Computed values

* Ru(0001) (clean), band of the umbrella of CH3 bonded to three Ru (one mode per cell) at the reacting site after the step InMe3 → InMe2* + Me*, 1.0 nm² cell: PBEsol (remark: such values missed their lab check in r2SCAN+rVV10; the product may have lower forms) harmonic vibrational frequency 1141 cm^-1